DFT results

[transition-state theory on HSE06-D3(BJ)//r2SCAN+rVV10] methylated a-SiO2 (SiOCH model) with 2.8 Si-CH3 and 1.4 OH per nm², dicarbonyl(methylcyclopentadienyl)(nitrosyl)molybdenum adsorbed, 1.45 nm² periodic slab, gas held at 10 Pa (remark: not checked against measurements; one patch of a glass that a learned potential made; the slab may have a lower form): log10 of the equilibrium fractional coverage by the intact molecule, ignoring reactions (250 °C) = -6.6
[transition-state theory on optB88-vdW//r2SCAN+rVV10] W (110), bare, HfCl4 adsorbed on a full inhibitor layer of ethanol (bound by EtOH → C2H5O* + ½ H2; 6.7 per nm²), less one molecule per cell,, 1.48 nm² periodic slab, gas held at 10 Pa (remark: not checked against measurements; it binds more strongly between the inhibitors; rates may be too high at low temperature; the reference layer relaxed to a lower form; with estimated vibrations): log10 of the equilibrium fractional coverage by the intact molecule, ignoring reactions (250 °C) = -8.6
[transition-state theory on HSE06-D3(BJ)//r2SCAN+rVV10] amorphous Si3N4 with 4.3 NH2 and 4.3 NH per nm², Mo(CO)6 adsorbed on a full inhibitor layer of butyltrihydroxysilane (bound by Si(nBu)(OH)3 + NH2* → SiC4H11O3* + NH3; 3.4 per nm²), less one molecule per cell,, 1.16 nm² cell, gas at 10 Pa (remark: not checked against measurements; one patch of a glass that a learned potential made; the reference layer relaxed to a lower form; the slab has a lower form; with estimated vibrations): log10 of the equilibrium fractional coverage by the intact molecule, ignoring reactions (250 °C) = -5.0
[transition-state theory on rev-vdW-DF2//r2SCAN+rVV10] bare Ru(0001), RuO4 adsorbed on a full inhibitor layer of methanesulfonic acid (bound by MeSO3H → CH3SO3* + ½ H2; 5.7 per nm²), less one molecule per cell,, 1.57 nm² cell, gas at 10 Pa (remark: not checked against measurements; its electronic state is in doubt; with estimated vibrations): log10 of the equilibrium fractional coverage by the intact molecule, ignoring reactions (250 °C) = 0.0